Task: estimate the DFT (r2SCAN) result for the (001) surface of MgZn<sub>7</sub>O<sub>8</sub> [Cm] (Zn<sub>2</sub>O<sub>2</sub> termination above Zn<sub>2</sub>O<sub>2</sub> and Zn<sub>2</sub>O<sub>2</sub> and, on the other side, MgZnO<sub>2</sub> termination above Zn<sub>2</sub>O<sub>2</sub>).
Answer: mean surface energy 1.19 J/m², filled surface states above valence top 0.46 eV and mean tensile surface stress averaged over directions -1.2 N/m

Q: What does DFT (r2SCAN) give for the (110) surface of C15 Laves phase BaPd<sub>2</sub> (Pd termination above BaPd and, on the other side, BaPd termination above Pd)?
A: The mean surface energy is 1.05 J/m² and the mean tensile surface stress averaged over directions is 0.6 N/m.

Task: estimate the DFT (r2SCAN) result for the (110) surface of C15 TaCo<sub>2</sub> [Fd-3m] (TaCo termination above Co and, on the other side, Co termination above TaCo).
Answer: mean surface energy 2.92 J/m² and mean tensile surface stress averaged over directions 2.1 N/m

Task: estimate the DFT (r2SCAN) result for the (110) surface of Nb<sub>6</sub>SbTe [Pm-3] (SbTe termination above 2 Nb and, on the other side, 2 Nb termination above 2 Nb and 2 Nb).
Answer: mean surface energy 1.89 J/m² and mean tensile surface stress averaged over directions 2.6 N/m